Calculated properties

- YRhAg [Cmcm, #63]: r2SCAN volume 19.6 Å³ per atom
- BiMg7Ta16O48 [Fmmm]: HSE06 volume 11.6 Å³ per atom